Within r2SCAN+rVV10 with HSE06 band edges, C2/c BeP2(11-1) on P63/mmc MoTe2(0001) is found to have a valence-band offset (BeP$_{2}$ minus MoTe$_{2}$) of -0.272 eV and a conduction-band offset (BeP$_{2}$ minus MoTe$_{2}$) of 0.0682 eV.
Within r2SCAN+rVV10 with HSE06 band edges, Pnma SrHfO$_{3}$ (010) on F-43m SiGe (110), fit 2 is found to have a valence-band offset (SrHfO$_{3}$ minus SiGe) of -3.52 eV and a conduction-band offset (SrHfO$_{3}$ minus SiGe) of 1.22 eV.
Fm-3m NaF(100) on R-3 Y6WO12(01-12) was studied in r2SCAN+rVV10 with HSE06 band edges, where its valence-band offset (NaF minus Y$_{6}$WO$_{12}$) equals -2.69 eV and its conduction-band offset (NaF minus Y$_{6}$WO$_{12}$) equals 1.73 eV.
Fm-3m NaCl (100) on Pnma BaSi$_{2}$O$_{5}$ (100) was studied in r2SCAN+rVV10 with HSE06 band edges, where its valence-band offset (NaCl minus BaSi$_{2}$O$_{5}$) equals 0.0483 eV and its conduction-band offset (NaCl minus BaSi$_{2}$O$_{5}$) equals 0.0531 eV.
Within r2SCAN+rVV10 with HSE06 band edges, P2/c InNbO$_{4}$ (110) on I-42d CuBS$_{2}$ (101), fit 2 is found to have a valence-band offset (InNbO$_{4}$ minus CuBS$_{2}$) of -2.96 eV and a conduction-band offset (InNbO$_{4}$ minus CuBS$_{2}$) of -0.831 eV.
Within r2SCAN+rVV10 with HSE06 band edges, Pmc2$_{1}$ ScAlN$_{2}$ (110) [wurtzite (10-10)] on F-43m BAs (110) is found to have a valence-band offset (ScAlN$_{2}$ minus BAs) of -2.68 eV and a conduction-band offset (ScAlN$_{2}$ minus BAs) of -0.223 eV.
When the interface of SiO2 with LaAlO3 is measured, the valence band offset is 2.5 eV (LaAlO3's edge is the higher). Within r2SCAN+rVV10 with HSE06 band edges, P3$_{2}$21 SiO$_{2}$ (10-10) on R-3c LaAlO$_{3}$ (11-20), fit 3 is found to have a valence-band offset (SiO$_{2}$ minus LaAlO$_{3}$) of -1.76 eV and a conduction-band offset (SiO$_{2}$ minus LaAlO$_{3}$) of 0.865 eV.
Within r2SCAN+rVV10 with HSE06 band edges, P6$_{3}$mc ZnO (11-20) on Pnma Sb$_{2}$S$_{3}$ (100) is found to have a valence-band offset (ZnO minus Sb$_{2}$S$_{3}$) of -1.37 eV and a conduction-band offset (ZnO minus Sb$_{2}$S$_{3}$) of -0.632 eV.
P-3m1 Ag$_{2}$BaS$_{2}$ (10-11) on Pmn2$_{1}$ Cu$_{2}$HgSiSe$_{4}$ (010) was studied in r2SCAN+rVV10 with HSE06 band edges, where its valence-band offset (Ag$_{2}$BaS$_{2}$ minus Cu$_{2}$HgSiSe$_{4}$) equals 0.240 eV and its conduction-band offset (Ag$_{2}$BaS$_{2}$ minus Cu$_{2}$HgSiSe$_{4}$) equals 1.19 eV.
P4$_{2}$/mnm TiO$_{2}$ (110) on P2$_{1}$2$_{1}$2$_{1}$ BaSiO$_{3}$ (001), fit 2 was studied in r2SCAN+rVV10 with HSE06 band edges, where its valence-band offset (TiO$_{2}$ minus BaSiO$_{3}$) equals -0.203 eV and its conduction-band offset (TiO$_{2}$ minus BaSiO$_{3}$) equals -3.29 eV.
Within r2SCAN+rVV10 with HSE06 band edges, Pnma BaI$_{2}$ (100) on P-31m PbSb$_{2}$O$_{6}$ (10-12) is found to have a valence-band offset (BaI$_{2}$ minus PbSb$_{2}$O$_{6}$) of 1.67 eV and a conduction-band offset (BaI$_{2}$ minus PbSb$_{2}$O$_{6}$) of 2.35 eV.
Fm-3m LiCl (100) on Immm CsS (011) was studied in r2SCAN+rVV10 with HSE06 band edges, where its valence-band offset (LiCl minus CsS) equals -3.98 eV and its conduction-band offset (LiCl minus CsS) equals 1.21 eV.
Fm-3m LiBr(100) on I4/mmm K2HgO2(001) was studied in r2SCAN+rVV10 with HSE06 band edges, where its valence-band offset (LiBr minus K$_{2}$HgO$_{2}$) equals -2.46 eV and its conduction-band offset (LiBr minus K$_{2}$HgO$_{2}$) equals 0.391 eV.
Within r2SCAN+rVV10 with HSE06 band edges, Pnnm CaCl$_{2}$ (010) on I4$_{1}$/a SrAu$_{2}$O$_{4}$ (100) is found to have a valence-band offset (CaCl$_{2}$ minus SrAu$_{2}$O$_{4}$) of -0.763 eV and a conduction-band offset (CaCl$_{2}$ minus SrAu$_{2}$O$_{4}$) of 3.15 eV.
P4$_{2}$/mnm ZnF$_{2}$ (101) on Pbam Ca$_{2}$SnO$_{4}$ (010), fit 2 was studied in r2SCAN+rVV10 with HSE06 band edges, where its valence-band offset (ZnF$_{2}$ minus Ca$_{2}$SnO$_{4}$) equals -1.58 eV and its conduction-band offset (ZnF$_{2}$ minus Ca$_{2}$SnO$_{4}$) equals 0.103 eV.
Ia-3 Ho$_{2}$O$_{3}$ (100) on Pnna GeAsSe (001) was studied in r2SCAN+rVV10 with HSE06 band edges (remark: 4f levels left out), where its valence-band offset (Ho$_{2}$O$_{3}$ minus GeAsSe) equals -0.121 eV and its conduction-band offset (Ho$_{2}$O$_{3}$ minus GeAsSe) equals 3.14 eV.